DFT results

Within r²SCAN, the nickel manganese titanium oxide NiMnTiO4 (Imma) is found to have an E_form of -2.34 eV atom⁻¹.

Within r²SCAN+rVV10, CuCd2InSe4 (Cm) is found to have a Se p contribution to the DOS at the Fermi level of 48 %.

KMoF4 (C2/c) was studied in HSE, where its computed energy band gap equals 3.71 eV.

the copper manganese fluoride CuMn2F6 (C2) was studied in r²SCAN, where its total magnetic moment per atom equals 0.26 μ_B/atom.

As measured, CsDyZnSe3 (Cmcm) has a density of 5.59 g/cm³ (orthorhombic, 153 K, X-ray density from lattice parameters). the cesium dysprosium zinc selenide CsDyZnSe3 (Cmcm) was studied in r²SCAN+rVV10, where its crystal density equals 5.61 g cm⁻³ and its formation energy with respect to competing phases equals -29 meV atom⁻¹.

Within r²SCAN+rVV10, Na3MnNH2 (P4/nmm) is found to have a cell volume per atom of 13.8 Å3/atom.

the francium rubidium vanadium fluoride FrRbV2F6 (Fm-3m) was studied in r²SCAN+U, where its E_form equals -3.01 eV atom⁻¹.

Within r²SCAN, the chromium tungsten fluoride CrWF6 (R-3) is found to have an E_form of -2.67 eV atom⁻¹.